First-principles data

With ωB97M-V/C-PCM//B3LYP-D4, we obtain for H₃PO₄-mediated Si–N bond hydrolysis in Si(CH₃)₃–NHSiH₃ (SiCN cluster model) in water (direct mechanism with no adduct intermediate, 3 additional explicit waters, etchant concentration 1 mol/L) (remark: this method missed its lab check; ωB97M-V's Si-N barriers are far below those from measured etch rates) a Gibbs free energy barrier at 25 °C (largest rise from the reactants or any preceding minimum) of 63.7 kJ/mol and a log10 k (Eyring, per bond, k in s⁻¹, 25 °C, 1 M etchant) of 1.6.
Calculations on the homogeneous gas-phase protolytic reaction between ZrF₄ and N₂H₄ producing Zr(NH₂NH)F₃ and HF with ωB97M-V//ωB97X-D3(BJ) (remark: this method missed its lab check on transition metals' reaction enthalpies) yield an enthalpy change of the reaction at 298 K of 58.9 kJ/mol, a molar Gibbs energy change on reaction at 100 °C and a pressure of 1 bar of 61.9 kJ/mol, a molar Gibbs energy change on reaction at 200 °C and a pressure of 1 bar of 62.6 kJ/mol, a molar Gibbs energy change on reaction at 300 °C and a pressure of 1 bar of 63.0 kJ/mol and a molar Gibbs energy change on reaction at 400 °C and a pressure of 1 bar of 63.3 kJ/mol.
With PBEsol + spin-orbit coupling + Landauer transport, we obtain for Sc at the Σ5 (210)[001] symmetric tilt grain boundary in fcc Ir (replacing Ir, 6.05 solute atoms per nm²) (remark: the same calculation in r2SCAN missed its lab check on pure metals' clean boundaries; may not be converged) an increase in resistance-area product over the clean boundary of 0.46 fΩ m², a specific resistance of 0.956 fΩ m², an electron reflection coefficient R (mean) of 65.2 % and a specific Landauer conductance (per unit area) of 0.6815 ×10¹⁵ S/m².
Calculations on gaseous ReO2 (name: rhenium dioxide) with binary-encounter-Bethe (BEB) theory on Hartree-Fock orbitals with an ωB97M-V threshold (remark: not checked against measurements; Hartree-Fock's electronic state may differ from DFT's) yield a total electron-impact ionization cross section at 70 eV of 6.63 Å², a total electron-impact ionization cross section at 100 eV of 6.76 Å², a total electron-impact ionization cross section at 200 eV of 5.79 Å², a total electron-impact ionization cross section at 500 eV of 3.63 Å² and a total electron-impact ionization cross section at 1000 eV of 2.26 Å².
With r2SCAN+rVV10, we obtain for the reaction PH3(g) → PH2* + H* (dissociative adsorption) at the two atoms of one dimer (bare Ge and bare Ge) on clean Si(001)-(2×1) (2.36 nm² slab cell) a transition-state interatomic distance of the P–Ge bond made in the reaction of 2.35 Å, a transition-state interatomic distance of the H–Ge bond made in the reaction of 1.94 Å, a TS bond length of the P–H bond that is cleaved of 1.65 Å and a lower bound on the imaginary mode frequency at the first-order saddle point of 912 cm^-1.
With r2SCAN+rVV10, we obtain for a surface O atom (bonded to H and Zn; accepting 2 H bonds from O; 0.6 Å above the adsorbate-free surface's top heavy atom) beside intact adsorbed EtOH on (0001) face of wurtzite-structure ZnO after hydroxylation, carrying 5.6 OH bridges per nm² (adsorption density 0.92 nm⁻²) (remark: the slab has an unscreened polarization field; at best metastable, as a reacted form is lower; a bond of the surface opens) an oxygen–hydrogen bond length of 0.96 Å, an oxygen–zinc bond length of 1.98 Å and a d_min(H···A) for H-bonds accepted from O of 1.33 Å.
With PBE0-D3(BJ) on r2SCAN+rVV10 geometries, we obtain for one H2 molecule in a-MgSiO₃ (remark: not checked against measurements; a learned potential made the glass; in some cells counted from a lower form of the glass, or a lower path may be missing) a median permeation activation energy EP (5 cells, maximum along the most favorable pathway through the glass, measured from the free gas) of 1.21 eV and a median diffusion activation energy ED (5 cells, maximum along the most favourable pathway through the glass, measured from the most stable site) of 1.22 eV.
With LDA on r2SCAN+rVV10 geometries, we obtain for a shorted capacitor of tetragonal (P4mm) PbTiO3 (001) between SrO-ended SrRuO3(001) electrodes (17 cation planes thick, ending in TiO2, cubic perovskite SrRuO3 strained to fit the film, abrupt single-domain model, with Sn in place of all the outermost cations at its top interface) (remark: not checked against measurements; sensitive to spin; a band edge is near the Fermi level in r2SCAN+rVV10, so carriers may spill into the film; carriers spilled into the film in r2SCAN+rVV10, so barriers and fields reflect a pinned band edge, not the interface; such voltages were far off in lab checks, mostly with the wrong sign) a built-in bias from the top-minus-bottom electron barrier difference at zero electric displacement of -0.25 V.
With CCSD(T)//ωB97X-D3(BJ), we obtain for the gas-phase dissociative electron attachment e⁻ + ClF3 → ClF2 + F⁻ (remark: not checked against measurements) a thermochemical threshold Eth(0 K) of -1.39 eV.
With PBEsol ΔSCF on r2SCAN geometries, we obtain for a complex of Mg at the Hf position and an O monovacancy (Mg_Hf–V_O) in ordered Hf₀.₅Zr₀.₅O₂ in Pc (polar orthorhombic phase, Hf and Zr in alternate (001) planes, charge -2, on the O site with 2 Hf at 2.13 to 2.25 Å and 2 Zr at 2.13 to 2.26 Å, atom: O with 2 Zr at 2.06 to 2.22 Å, 1 Hf at 2.21 Å and 1 Mg at 2.22 Å, 2.2 Å from the defect) (remark: such values missed their lab check) an oxygen 1s core-electron binding energy minus its value at the same site in the defect-free lattice of -0.72 eV and an O 1s core-level binding energy shift relative to the average over O sites in the perfect crystal of -0.49 eV.
Calculations on Pd_3 on single-layer MoS₂ (no chemical reaction with the support) with GGA-PBEsol (remark: the same calculation in r2SCAN+rVV10 missed its lab check; the program warned about an electronic state) yield an energy of the heaped or upright form less the flat-lying form of 1.68 eV.
With optB88-vdW//rev-vdW-DF2, we obtain for the bond scission of adsorbed CH₃CHCH that gives CH₃CCH* and H* on copper (111) (remark: the same calculation in rev-vdW-DF2 missed its lab check) a barrier height from the adsorbed reactant to the transition state of 1.01 eV.